Calculated properties

- reduced-density amorphous InGaZnO$_4$ (ρ = 5.24 g cm⁻³), In atom (neighbours O at 2.12, 2.13, 2.14, 2.17 and 2.20 Å; nearest metal Zn at 3.12 Å; 5.33 Å from the defect) at an O vacancy (charge +1; the missing O was bonded to 1 Ga and 2 Zn; nearest metals Ga at 1.9 Å, Zn at 2.3 Å, Zn at 2.3 Å, Zn at 3.1 Å and In at 3.7 Å): LAK on r2SCAN geometries (remark: a learned potential made the glass; this form is never the stable one in HSE06) net s spin on the atom (in its PAW sphere) 0.005 electrons, net p spin on the atom (in its PAW sphere) 0.001 electrons, net d spin on the atom (in its PAW sphere) 0.000 electrons